Simulation summary

the reaction AlBr* → Al* + Br* on Al-terminated D023-ZrAl3(110) | rev-vdW-DF2 | Al-Br distance in the transition state (breaking bond) 2.96 Å | magnitude of the transition state's imaginary frequency (rigid slab) 33 cm-1 | net Bader charge on the adsorbate in the transition state -0.60 e | zero-point correction to the forward barrier -0.01 eV